Simulation summary

Task: estimate the r2SCAN with spin–orbit coupling result for holes in Hg3CdSe4 (Pmn21) (remark: The undoped crystal's own electrons and holes change the coefficient by 10 μV/K or more up to 10¹⁹ per cm³ at 300 K, up to 10²⁰ at 600 K and up to 10²⁰ at 900 K, and the second set's often at heavier doping and lower temperature too. Those values, of which some even have their sign reversed, hang on the gap, and on giving electrons and holes the same relaxation time. r2SCAN can close a real gap. HSE06 gives these bands a gap of 0.21 eV).
Answer: highest power factor normalised by the relaxation time at 300 K with a Seebeck coefficient of magnitude no less than 100 microvolts per K 4.3 ×10¹⁰ W/(m K² s) and highest power factor normalised by the relaxation time at 600 K with a Seebeck coefficient of magnitude no less than 100 microvolts per K 18 ×10¹⁰ W/(m K² s)

Task: estimate the r2SCAN with spin–orbit coupling result for holes in orthorhombic Ni1 P1 Sc1 (Pnma) (remark: The undoped crystal's own electrons and holes change the coefficient by 10 μV/K or more up to 10²⁰ per cm³ at 300 K, up to 10²⁰ at 600 K and up to 10²¹ at 900 K, and the second set's often at heavier doping and lower temperature too. Those values, of which some even have their sign reversed, hang on the overlap, and on giving electrons and holes the same relaxation time. r2SCAN can close a real gap. HSE06 gives these bands no gap).
Answer: peak thermoelectric power factor per relaxation time at 300 K 3.5 ×10¹⁰ W/(m K² s), peak thermoelectric power factor per relaxation time at 600 K 8.2 ×10¹⁰ W/(m K² s) and peak thermoelectric power factor per relaxation time at 900 K 10 ×10¹⁰ W/(m K² s)